Computed values

Calculations on a Si vacancy near the interface in a HfO2/SiO2/Si(110) stack (in Si, 2.8 Å from interface 1 (upper Si(110) face in contact with SiO2), site coordinated by 4 Si) with HISS (remark: one site in one model; shallow levels aren't counted; includes a wider rearrangement of the stack) yield a thermodynamically stable charge state with the Fermi level at the Si valence band maximum of 2 e and a thermodynamically stable charge state for EF at the Si CBM of 0.00 e. With r2SCAN, we obtain for a near-interface iron interstitial in SiO2/Si(001) model 2 (depth 1.5 Å in Si (interface 1), bonded to 4 O in charge state +2 and to 6 Si in charge state -2) (remark: one site in one model; shallow levels aren't counted; includes a wider rearrangement of the stack; the defect moves or rebonds away from this site; a charge may be bound only by the small cell) a thermodynamically stable charge state with the Fermi level at the Si valence band maximum of 1 e and a thermodynamically stable charge state for EF at the Si CBM of 0.00 e. Calculations on an N vacancy near the interface of Si3N4 on Si(111) (3.2 Å into the amorphous Si3N4 from interface 1, at a site bonded to 3 Si) with HISS (remark: one site in one model; shallow levels aren't counted) yield a thermodynamically stable charge state with the Fermi level at the Si valence band maximum of 1 e and a thermodynamically stable charge state for EF at the Si CBM of -1 e. Calculations on C_i in the interfacial region of Si4O5N2 on Si(001) (0.7 Å into the Si from interface 2, bonded to 1 H + 3 Si at charge +2, bonded to 3 Si at charge -2) with HISS (remark: one site in one model; shallow levels aren't counted; the defect moves or rebonds away from this site) yield a thermodynamically stable charge state with the Fermi level at the Si valence band maximum of 2 e and a thermodynamically stable charge state for EF at the Si CBM of 0.00 e.